DFT results

At the r2SCAN+D3(BJ)-ATM level, a neutral zirconium-site vacancy in ScHf₃Zr₂ (P6̄2m) (48 atoms per supercell) shows a density of states within about 0.4 eV of the Fermi level of 0.858 states/eV per atom. According to HSEsol, a neutral P-on-Nb antisite in NbRhP (Pnma) (24-atom cell) has a density of states within about 0.4 eV of the Fermi level of 0.372 states/eV per atom. According to DFT (r2SCAN), a neutral gold-site vacancy (11-fold site) in Au₄Ag₇ (P6̄m2) (33 atoms per supercell) has a density of states within about 0.4 eV of the Fermi level of 0.249 states/eV per atom. According to DFT (r2SCAN), Co₃NiCu₄ (Amm2) has a density of states within about 0.4 eV of the Fermi level of 0.714 states/eV per atom, a spin polarisation near the Fermi level of -60.78 % and a largest spin moment on one atom of 1.958 μB. At the DFT (PBEsol) level, a neutral magnesium-site vacancy (site 3 of 3) in Mg₆VZnO₈ (P4/mmm) (32 atoms per supercell) shows a density of states within about 0.4 eV of the Fermi level of 0.184 states/eV per atom, a spin polarisation near the Fermi level of 99.99 %, a net spin moment of the cell of 4 μB and a largest spin moment on one atom of 1.563 μB. At the DFT (r2SCAN) level, Ba₄Ag₂Ga (R3̄m) shows a density of states within about 0.4 eV of the Fermi level of 0.745 states/eV per atom. According to DFT (PBEsol), a neutral Pt vacancy (next to 12 Pt) in Pt7Ag (Fm-3m) (32-atom cell) has a density of states within about 0.4 eV of the Fermi level of 1.138 states/eV per atom. According to hybrid DFT (HSE06), copper at the niobium position (site 2 of 2) in niobium diselenide (P6₃/mmc) (1/12 substitution) has a density of states within about 0.4 eV of the Fermi level of 0.503 states/eV per atom. At the DFT-LDA level, ZrTi₂Co₂Si₃ (Cmcm) shows a density of states within about 0.4 eV of the Fermi level of 0.789 states/eV per atom. According to OFR2, lead at the molybdenum position in MoNi₅ (F4̄3m) (1/4 substitution) has a density of states within about 0.4 eV of the Fermi level of 1.134 states/eV per atom. According to r2SCAN+rVV10+SOC, a neutral antimony-site vacancy (next to 3 Al and 1 Ga) in Ga₃AlP₂Sb₂ (P3m1) (32 atoms per supercell) has a density of states within about 0.4 eV of the Fermi level of 0.126 states/eV per atom. At the DFT (PBEsol) level, a neutral Tl-on-Sm antisite in SmTlS2 (R-3m) (28-atom cell) shows a density of states within about 0.4 eV of the Fermi level of 1.557 states/eV per atom, a spin polarisation near the Fermi level of 91.57 %, a net spin moment of the cell of 30.24 μB and a largest spin moment on one atom of 5.257 μB. According to DFT (PBEsol), CaCo₅ (P6/mmm) has a density of states within about 0.4 eV of the Fermi level of 1.385 states/eV per atom, a spin polarisation near the Fermi level of -74.47 % and a largest spin moment on one atom of 1.682 μB. According to hybrid DFT (HSE06), chromium at the tin position in a sheet of WSnS₄ (1/6 substitution) (remark: doubtful) has a density of states within about 0.4 eV of the Fermi level of 0.150 states/eV per atom. According to DFT (PBEsol), BaSn₃ (I4/mmm) has a density of states within about 0.4 eV of the Fermi level of 0.473 states/eV per atom, a shear modulus (Hill average) of 25.59 GPa, a Young's modulus (Hill average) of 63.53 GPa, an elastic constant C11 of 81.63 GPa, an elastic constant C12 of 18.52 GPa and an elastic constant C13 of 25.31 GPa. According to DFT (r2SCAN), Ni substituting for Zn in ZnC (P63/mmc) (6.25% Ni) has a density of states within about 0.4 eV of the Fermi level of 0.169 states/eV per atom. At the hybrid DFT (HSE06) level, a neutral tungsten-site vacancy (site 1 of 8) in W₁₁Mo₅ (Pm) (32 atoms per supercell) shows a density of states within about 0.4 eV of the Fermi level of 0.382 states/eV per atom. According to HISS, a neutral niobium-site vacancy in NbMn₄In (F4̄3m) (24 atoms per supercell) has a density of states within about 0.4 eV of the Fermi level of 0.165 states/eV per atom, a spin polarisation near the Fermi level of -18.94 %, a net spin moment of the cell of 61 μB and a largest spin moment on one atom of 4.246 μB. At the BEEF-vdW level, Ag₂Cu₃NiSn₂ (Pm) shows a density of states within about 0.4 eV of the Fermi level of 0.364 states/eV per atom. At the r2SCAN+rVV10 level, Pd substituting for Ir (next to 4 In and 8 Ir) in Ir6InAl (P4/mmm) (1 in 24) shows a density of states within about 0.4 eV of the Fermi level of 0.906 states/eV per atom. At the DFT (PBEsol) level, La₃Pt₃Bi₄ (I4̄3d) shows a density of states within about 0.4 eV of the Fermi level of 0.791 states/eV per atom. At the r2SCAN+SOC level, Ga substituting for Al (site 1 of 4) in Sr3CaAl8 (P3m1) (1 in 24) shows a density of states within about 0.4 eV of the Fermi level of 0.452 states/eV per atom. At the DFT (r2SCAN) level, Au substituting for Pd (next to 4 Ag and 8 Pd) in HfPd6Ag (P4/mmm) (1 in 24) shows a density of states within about 0.4 eV of the Fermi level of 0.687 states/eV per atom. At the DFT (PBEsol) level, Nb₉Pd₂₅Ge₂ (Immm) (dopant pair: middle) shows a density of states within about 0.4 eV of the Fermi level of 0.514 states/eV per atom and an interaction energy of the pair (negative for attraction) of 0.107 eV.